{"formula": "scission by HF(aq) with CH3COOH(aq) of the Si–N bond in the Si(NHSiH3)2F-NHSiH3 cluster model of SiN_x", "case": "3 more waters included explicitly, 1 mol dm⁻³ etchant with its components already associated, proceeds associatively", "xc": "r²SCAN-D4/SMD//B3LYP-D4", "remark": "this method missed its lab check; in ωB97M-V/SMD it lies below a neighboring minimum, so is no barrier from that side", "Gibbs energy of the second transition state relative to the separated reactants (H transfer, 25 °C) [kJ/mol]": 8.1}